Computed values

| crystal | space group | case | functional | remark | isotropic ²⁹Si hyperfine coupling a [MHz] | axial ²⁹Si hyperfine coupling b (A∥ = a + 2b) [MHz] |
|---|---|---|---|---|---|---|
| 4H-silicon carbide | - | oxygen interstitial next to a phosphorus dopant on a carbon site, 4H polytype, charge 0, spin 1/2, on the quasi-cubic site of C, about C1 symmetry, nucleus: Si with 4 C at 1.88 to 1.90 Å, 2.69 Å from the atom with the most spin | DD-PBE0 on HSE06 geometries | this charge is never the stable one; probably depends on the cell's size; sensitive to the k-mesh; rough, as it's sensitive to the k-mesh; the isotropic part lacks core polarization | -28.9 | -1.42 |
| disilicon dinitride oxide | Cmc2_1 | bismuth dopant on a silicon site, charge -2, spin 1/2, about C1 symmetry, nucleus: Si with 1 O at 1.63 Å and 3 N at 1.64 to 1.79 Å, 2.95 Å from the atom with the most spin | HSE06 | this charge is never the stable one; the isotropic part lacks core polarization | 3.85 | 0.21 |
| silicon | - | manganese interstitial next to a substitutional gallium impurity, charge 0, spin 2, about Cs symmetry, nucleus: Si with 3 Si at 2.34 to 2.39 Å, 1 Ga at 2.45 Å and 1 Mn at 2.77 Å, 2.77 Å from the atom with the most spin | PBEsol on HSE06 geometries | the isotropic part lacks core polarization | -5.66 | -1.23 |
| zinc-blende SiGe | - | nickel dopant on a silicon site, an ordered alloy, charge -2, spin 1, about C3v symmetry, nucleus: Si with 4 Ge at 2.40 to 2.41 Å, 3.87 Å from the atom with the most spin, mean of 6 alike | DD-PBE0 on HSE06 geometries | the isotropic part lacks core polarization | -15.0 | -1.73 |
| hafnon (hafnium silicate) | - | antisite silicon on the hafnium sublattice next to a fluorine dopant on an oxygen site, charge +2, spin 1/2, about C1 symmetry, nucleus: Si with 4 O at 1.57 to 1.67 Å, 1.67 Å from the atom with the most spin | DD-PBE0 on HSE06 geometries | the isotropic part lacks core polarization | 28.6 | -0.77 |
| α-quartz silica | - | sodium interstitial next to a zirconium dopant on a silicon site, charge 0, spin 1/2, about C1 symmetry, nucleus: Si with 4 O at 1.58 to 1.63 Å, 3.32 Å from the atom with the most spin | r2SCAN on HSE06 geometries | this charge is never the stable one; the isotropic part lacks core polarization | -5.55 | -0.66 |